First-principles data

| crystal | symmetry | case | theory | remark | result |
|---|---|---|---|---|---|
| diamond cubic silicon | - | (B_Si–Ge_Si) defect complex, charge -1, atom: Si with 1 B at 2.07 Å and 3 Si at 2.38 to 2.39 Å, 2.1 Å from the defect | HSE06 ΔSCF on r²SCAN geometries | such values missed their lab check; one k-point can split like atoms by about 0.3 eV; the frozen core may make Si's shifts 10 to 20% too large | Si 2p core-electron binding energy shift (ΔCEBE) relative to the pristine lattice -0.33 eV |
| amorphous 1:4:1 indium-gallium-zinc oxide | - | O atom (bonded to 1 In and 2 Ga; 2.69 Å from the defect) at an O vacancy holding two H (charge 0; as two H on metals; the missing O was bonded to 3 Ga; nearest metals Ga at 1.8 Å, Ga at 2.0 Å, Ga at 2.4 Å, Ga at 2.8 Å and Zn at 3.2 Å) | LAK on r²SCAN geometries | such values missed their lab check; a learned potential made the glass | C_Q (e²qQ/h) of ¹⁷O 5.56 MHz |
| cubic In2O3 (space group Ia-3) in which Nb replaces 3.12% of the In atoms (9.5×10²⁰ cm⁻³) | - | dopants: neutral and periodic, site neighbors: 6 O, lattice: undoped r2SCAN, site symmetry: 2, SOC: off | LAK on r²SCAN geometries | the same calculation in HSE06 missed its lab check; another form is close in energy, and other methods may prefer it; the mass is rough, as the band is strongly mixed | electron optical effective mass 0.692 m_0; unscreened Drude plasma energy 1.95 eV |
| zirconium carbide | Fm-3m | Cu_C defect | optB86b-vdW on r²SCAN geometries | not checked against measurements | solution energy of Cu relative to bulk Cu and diamond 2.89 eV |
| gaseous TaCl3(OMe) | - | name: trichloro(methoxo)tantalum | ωB97X-D3(BJ) | - | zero-point energy 1.243 eV |
| gas-phase dissociative ionization e⁻ + GeF4(OMe2) → GeF4⁺ + Me2O + 2 e⁻ | - | - | r²SCAN-D4//ωB97X-D3(BJ) | not checked against measurements | thermochemical onset at 0 K 14.80 eV |
| the gas-phase dissociative electron attachment e⁻ + MoO2H → MoO2⁻ + H | - | - | B2GP-PLYP-D3(BJ)//ωB97X-D3(BJ) | not checked against measurements | thermochemical onset at 0 K 1.14 eV |
| zinc-blende Ge0.5Si0.5 | - | Al_Ge defect, ordered structure, -1 charge state, electron-phonon scattering neglected | r²SCAN + T-matrix and Boltzmann transport | this method missed its lab check on dopants that give free carriers; the real, disordered material conducts heat much less well | n_defect for a 10% reduction in κL at room temperature 2e+19 cm⁻³; n_defect for a 50% reduction in κL at room temperature 2.5e+20 cm⁻³ |